Simulation summary

When the polar o-phase of HfO2 (Pca2₁) ((111) orientation, -2% biaxial strain, uniform P reversal, +P → tetragonal → -P) is calculated with LDA (remark: not checked against measurements), the energy barrier to polarisation reversal, ΔEb is 67.0 meV per formula unit and the Psp (half the switching charge along c) is 60.7 μC/cm².
When In-doped wurtzite Al0.67Sc0.33N with In on 2.08% of cation sites (σ = 0, Al31Sc16InN48 SQS (one configuration), homogeneous P reversal, wurtzite → h-BN-like → inverted wurtzite) is calculated with r2SCAN+rVV10 (remark: not checked against measurements), the energy barrier to polarisation reversal, ΔEb is 85.8 meV per formula unit, the ΔE between final and initial polarization states, E_final − E_initial, with dopants kept on their original sites is 5.4 meV per formula unit and the Psp (half the switching charge along c) is 110.7 μC/cm².
We ran r2SCAN+rVV10 on polar orthorhombic (Pca21) Hf0.5Zr0.5O2 with Al on 6.25% of the cation sites and compensating vacancies on 1.56% of the O sites ((001) film at -2% biaxial strain, one quasi-random Hf15Zr15Al2O63 cell, lowest unconstrained path found for polarization reversal in 32 formula units) (remark: not checked against measurements) and found that its energy barrier to polarisation reversal, ΔEb is 33.0 meV per formula unit.
We ran r2SCAN on wurtzite ZnO ((0001) film at -2% biaxial strain, uniform polarization reversal through the layered hexagonal structure) (remark: not checked against measurements) and found that its energy barrier to polarisation reversal, ΔEb is 372.6 meV per formula unit.
When Gd-doped wurtzite Al0.75Sc0.25N with Gd on 2.08% of cation sites (no applied stress, one quasirandom Al35Sc12GdN48 supercell, lowest-energy route found for polarity inversion of 48 f.u., path unconstrained) is calculated with PBEsol (remark: not checked against measurements), the energy barrier to polarisation reversal, ΔEb is 66.9 meV per formula unit.
We ran r2SCAN on polar orthorhombic Hf0.5Zr0.5O2 (space group 29) with cation-site Ca at 3.12% and compensating O vacancies on 1.56% of the O sublattice ((001) film with εxx = εyy = +1% in the film plane, one Zr16Hf15CaO63 SQS supercell, homogeneous reversal via space group Pbcm, O atoms traversing the cation planes) (remark: not checked against measurements) and found that its energy barrier to polarisation reversal, ΔEb is 167.1 meV per formula unit, its ΔE between final and initial polarization states, E_final − E_initial, with dopants kept on their original sites is 0.8 meV per formula unit and its Psp (half the switching charge along c) is 68.4 μC/cm².
We ran r2SCAN on wurtzite GaN with La on 8.33% of the cation sites ((0001) film at +3% biaxial strain, one quasi-random Ga44La4N48 cell, uniform polarization reversal through the layered hexagonal structure) (remark: not checked against measurements) and found that its energy barrier to polarisation reversal, ΔEb is 392.5 meV per formula unit, its ΔE between final and initial polarization states, E_final − E_initial, with dopants kept on their original sites is 1.4 meV per formula unit and its Psp (half the switching charge along c) is 115.0 μC/cm².
When yttrium- and cerium-doped Pca2_1 HfO2 with the two dopants on 12.5% and 6.25% of the cation sites respectively and 3.12% of the O sites vacant for charge compensation (no applied stress, one quasirandom Hf26Y4Ce2O62 supercell, lowest-energy route found for polarity inversion of 32 f.u., path unconstrained) is calculated with r2SCAN+rVV10 (remark: not checked against measurements; the polar phase is strongly distorted), the energy barrier to polarisation reversal, ΔEb is 72.1 meV per formula unit.
When Lu-doped wurtzite GaN with Lu on 16.7% of cation sites ((0001)-oriented film at +3% biaxial strain, single Ga40Lu8N48 special quasirandom structure, lowest unconstrained polarization-switching path found for 48 formula units) is calculated with r2SCAN (remark: not checked against measurements), the energy barrier to polarisation reversal, ΔEb is 77.1 meV per formula unit.
When HfO2:(Gd,F) in the polar Pca2₁ phase, 3.12% cation-site Gd and 1.56% anion-site F (stress-free, single Hf31GdO63F special quasirandom structure, collective polarization reversal through the nonpolar tetragonal intermediate) is calculated with r2SCAN+rVV10 (remark: not checked against measurements), the energy barrier to polarisation reversal, ΔEb is 82.2 meV per formula unit, the ΔE between final and initial polarization states, E_final − E_initial, with dopants kept on their original sites is 2.7 meV per formula unit and the Psp (half the switching charge along c) is 52.2 μC/cm².
We ran PBEsol on wurtzite AlN with La on 8.33% of the cation sites ((0001) film at -1% biaxial strain, one quasi-random Al44La4N48 cell, lowest unconstrained path found for polarization reversal in 48 formula units) (remark: not checked against measurements) and found that its energy barrier to polarisation reversal, ΔEb is 57.2 meV per formula unit.
When Lu-doped wurtzite AlN with Lu on 16.7% of cation sites ((0001)-oriented film at -1% biaxial strain, single Al40Lu8N48 special quasirandom structure, lowest unconstrained polarization-switching path found for 48 formula units) is calculated with HSE06 on r2SCAN+rVV10 geometries (remark: not checked against measurements), the energy barrier to polarisation reversal, ΔEb is 66.2 meV per formula unit.
We ran PBEsol on Sc-doped wurtzite AlN with Sc on 16.7% of cation sites ((0001)-oriented film at 0% biaxial strain, single Al40Sc8N48 special quasirandom structure, lowest unconstrained polarization-switching path found for 48 formula units) (remark: not checked against measurements) and found that its energy barrier to polarisation reversal, ΔEb is 75.0 meV per formula unit.
We ran r2SCAN+rVV10 on polar orthorhombic (Pca21) ZrO2 with Gd on 3.12% of the cation sites and F on 1.56% of the anion sites (stress-free, one quasi-random Zr31GdO63F cell, uniform polarization reversal through the tetragonal structure) (remark: not checked against measurements) and found that its energy barrier to polarisation reversal, ΔEb is 40.7 meV per formula unit, its ΔE between final and initial polarization states, E_final − E_initial, with dopants kept on their original sites is 2.9 meV per formula unit and its Psp (half the switching charge along c) is 51.7 μC/cm².
We ran PBEsol on polar orthorhombic (Pca21) ZrO2 with Ce on 12.5% of the cation sites, with the dopants clustered on neighbouring sites (stress-free, Zr28Ce4O64 cell, uniform polarization reversal through the tetragonal structure) (remark: not checked against measurements) and found that its energy barrier to polarisation reversal, ΔEb is 19.5 meV per formula unit, its ΔE between final and initial polarization states, E_final − E_initial, with dopants kept on their original sites is 0.0 meV per formula unit and its Psp (half the switching charge along c) is 47.3 μC/cm².
When polar orthorhombic (Pca21) HfO2 with Y on 3.12% of the cation sites and Nb on 3.12% of the cation sites (stress-free, one quasi-random Hf30YNbO64 cell, uniform polarization reversal through the tetragonal structure) is calculated with HSE06 on r2SCAN+rVV10 geometries (remark: not checked against measurements), the energy barrier to polarisation reversal, ΔEb is 68.7 meV per formula unit.